| Compound | Symmetry | System | Theory | Remark | Energy of substitution [eV] |
|---|---|---|---|---|---|
| hexagonal BeNaAs | P6_3/mmc | point defect B(Be), 1 in 8 | MS2 | doubtful: it includes the strain energy of another functional's geometry | 2.1 |
| tetragonal In2AgLiTe4 | I-4 | point defect Cd(Li), 1 in 4 | PBEsol+D3(BJ) | doubtful: it includes the strain energy of another functional's geometry | 1.9 |
| monoclinic YB2C2 | C2/m | point defect O(B), 1 in 12 | DFT (PBE) | - | 1.1 |
| TaRe | Cmmm | Hf substituting for Ta, 1 in 16 | DFT-LDA | - | 0.0 |
| Sc2O2Se | I4/mmm | Cl substituting for Se, 1 in 5 | PET-OMAD-S (machine-learned potential) | - | -0.4 |
| monoclinic Mo4SSeTe6 | Pm | point defect Bi(Mo) (site 1 of 4), 1 in 8 | DFT-LDA | doubtful: it includes the strain energy of another functional's geometry | 3.2 |
| trigonal Na6S5O | P3 | point defect Sr(Na) (9-fold site), 1 in 18 | DFT (PBE) | doubtful: it includes the strain energy of another functional's geometry | -1.8 |
| TaNb4N5 | P-6m2 | S substituting for N (site 1 of 3), 1 in 20 | DFT (r2SCAN) | doubtful: it includes the strain energy of another functional's geometry | 2.2 |
| trigonal In3TlN4 | P3m1 | point defect Hg(In) (site 2 of 3), 1 in 12 | PBE+D3 | doubtful: it includes the strain energy of another functional's geometry | 3.1 |
| monoclinic NbTaPdSe6 | Cm | point defect As(Se) (site 1 of 6), 1 in 30 | rVV10 | - | 1.2 |
| orthorhombic Al2TaTi | Pmmm | point defect Nb(Ta), 1 in 8 | PET-MAD-S 1.6 (machine-learned potential) | - | -0.1 |
| trigonal Si3CGe2 | P3m1 | point defect B(Si) (next to 1 C), 1 in 12 | DFT (PBEsol) | - | -0.2 |
| Ti2InN | P63/mmc | Zn substituting for In, 1 in 8 | WC | doubtful: it includes the strain energy of another functional's geometry | 0.1 |
| hexagonal MoSSe | P-6m2 | vanadium on the molybdenum site (next to 6 S), 1 in 8 | PBE+D3(BJ) | - | -0.1 |
| hexagonal-diamond Ge | P63/mmc | Sn substituting for Ge, 1 in 36 | DFT (PBEsol) | - | 0.2 |
| trigonal AlGaN2 | P3m1 | point defect Ge(N) (site 6 of 6), 1 in 24 | DFT (r2SCAN) | - | 6.9 |